compound & space group & functional & remark & ΔE$_{f}$ [eV per atom] \\
\hline
AsBGaSb & #25 & DFT (LDA) & doubtful: it includes the strain energy of another functional's geometry & 0.18 \\